Q: What does r2SCAN+DMFT at 600 K with a fixed double counting, paramagnetic give for Li2Ti5Se8 [C2/m] (double counting: fixed, bands: r2scan, kelvin: 600)?
A: The paramagnet's gap by DMFT is 0.0 eV, the paramagnet's largest lasting local moment along one axis by DMFT is 0.88 μB and the largest instantaneous local moment along one axis by DMFT is 1.61 μB.

Q: What does PBEsol+DMFT at 600 K with a fixed double counting, paramagnetic give for Ti9V2Co2NiC11 [P4/mmm] (double counting: fixed, bands: pbesol, kelvin: 600)?
A: The paramagnet's gap by DMFT is 0.0 eV, the mass enhancement by DMFT is 2.64, the electronic heat capacity coefficient γ by DMFT, per formula unit is 82.1 mJ/(mol K²), the paramagnet's largest lasting local moment along one axis by DMFT is 0.96 μB and the largest instantaneous local moment along one axis by DMFT is 1.74 μB.

Q: What does r2SCAN+DMFT at 600 K with a fixed double counting, paramagnetic give for GdTi4Fe5 [P4/m] (double counting: fixed, bands: r2scan, kelvin: 600)?
A: The paramagnet's gap by DMFT is 0.0 eV, the mass enhancement by DMFT is 1.20, the electronic heat capacity coefficient γ by DMFT, per formula unit is 7.5 mJ/(mol K²), the paramagnet's largest lasting local moment along one axis by DMFT is 0.10 μB and the largest instantaneous local moment along one axis by DMFT is 1.63 μB.

Q: What does r2SCAN+DMFT at 600 K with U = 8.2 eV, paramagnetic give for AlV(BO3)2 [R-3] (u: 8.2, double counting: following, bands: r2scan, kelvin: 600)?
A: The paramagnet's gap by DMFT is 2.2 eV, the paramagnet's largest lasting local moment along one axis by DMFT is 1.99 μB and the largest instantaneous local moment along one axis by DMFT is 2.14 μB.

Task: estimate the PBEsol+DMFT at 600 K with a fixed double counting, paramagnetic result for orthorhombic V2Fe3RuBeSi [Pmm2] (double counting: fixed, bands: pbesol, kelvin: 600).
Answer: paramagnet's gap by DMFT 0.0 eV, paramagnet's largest lasting local moment along one axis by DMFT 0.07 μB and largest instantaneous local moment along one axis by DMFT 1.74 μB

Q: What does PBEsol+DMFT at 600 K with no U on the anions, paramagnetic give for tetragonal Na4RuO4 [I4/m] (double counting: following, bands: pbesol, kelvin: 600)?
A: The paramagnet's gap by DMFT is 0.0 eV, the paramagnet's largest lasting local moment along one axis by DMFT is 1.43 μB and the largest instantaneous local moment along one axis by DMFT is 2.02 μB.

Q: What does r2SCAN+DMFT at 600 K with a fixed double counting, paramagnetic give for cubic CuV2S4 [Fd-3m] (double counting: fixed, kelvin: 600)?
A: The paramagnet's gap by DMFT is 0.0 eV.
Measurements on CuV2S4 (spinel, Fd-3m) find a band gap of 0 eV (a metal, no gap).

Q: What does PBEsol+DMFT at 600 K with a fixed double counting, paramagnetic give for Ta17CrC9 [P3m1] (double counting: fixed, bands: pbesol, kelvin: 600)?
A: The paramagnet's gap by DMFT is 0.0 eV, the mass enhancement by DMFT is 1.21, the electronic heat capacity coefficient γ by DMFT, per formula unit is 26.3 mJ/(mol K²), the lasting local moment by DMFT is 0.78 μB and the instantaneous local moment by DMFT is 2.19 μB.

Task: estimate the r2SCAN+DMFT at 600 K with a fixed double counting, paramagnetic result for cubic BaLaCoGa6 [F-43m] (double counting: fixed, bands: r2scan, kelvin: 600).
Answer: paramagnet's gap by DMFT 0.0 eV, mass enhancement by DMFT 1.22, electronic heat capacity coefficient γ by DMFT, per formula unit 16.3 mJ/(mol K²), paramagnet's largest lasting local moment along one axis by DMFT 0.32 μB and largest instantaneous local moment along one axis by DMFT 1.46 μB

Q: What does r2SCAN+DMFT at 600 K with a fixed double counting, paramagnetic give for FeRh3Al4 [Im-3m] (double counting: fixed, bands: r2scan, kelvin: 600)?
A: The paramagnet's gap by DMFT is 0.0 eV, the mass enhancement by DMFT is 1.18, the electronic heat capacity coefficient γ by DMFT, per formula unit is 5.3 mJ/(mol K²), the paramagnet's largest lasting local moment along one axis by DMFT is 0.07 μB and the largest instantaneous local moment along one axis by DMFT is 1.57 μB.

Task: estimate the r2SCAN+DMFT at 600 K with U = 4.5 eV and a fixed double counting, paramagnetic result for rhombohedral Fe7CoRh6 [R-3] (u: 4.5, double counting: fixed, bands: r2scan, kelvin: 600).
Answer: paramagnet's gap by DMFT 0.0 eV, paramagnet's largest lasting local moment along one axis by DMFT 2.71 μB and largest instantaneous local moment along one axis by DMFT 2.92 μB

Task: estimate the PBEsol+DMFT at 600 K, paramagnetic result for CrS [P42/mmc] (double counting: following, kelvin: 600).
Answer: paramagnet's gap by DMFT 1.3 eV, paramagnet's largest lasting local moment along one axis by DMFT 4.00 μB and largest instantaneous local moment along one axis by DMFT 4.10 μB